According to r2SCAN+U, FrFePO4·6H2O [Imm2] has a theoretical band gap of 3.02 eV.
According to r²SCAN, CaMg2CuAu4 [R-3m] has a theoretical band gap of 0.00 eV.
At the HSE level, Cd2MnNpO6 [R-3] shows a theoretical band gap of 1.78 eV.
According to HSE, Na2SrLaF8 [I-4m2] has a theoretical band gap of 0.00 eV.